DFT results

[HSE06] PdTi3O7 in P21/m, no. 11: calculated E_g = 3.3 eV
[DD-r2SCANH with spin-orbit coupling] Cs2PbSi in I-42d, no. 122: calculated E_g = 1.4 eV